Task: estimate the DFT-PBEsol result for the B step (close-packed, with a triangular microfacet) on the (111) surface of Co [Fm-3m] (unreconstructed, one layer high, from the vicinal (553) surface with terraces 9.2 Å wide, mean over the Co atoms with 9 neighbours within 2.94 Å).
Answer: outward displacement from the bulk site (normal to the vicinal surface) -0.04 Å, mean change in its bond lengths from the bulk -1.0 %, centre of its occupied d states (relative to the Fermi level) -2.09 eV and atomic magnetic moment 1.71 μB